Simulation summary

We ran r2SCAN meta-GGA on a neutral vacant tellurium site in AuAsTe (Pnma) (supercell size: 24 atoms) and found that its density of states within about 0.4 eV of the Fermi energy is 0.335 states/eV per atom.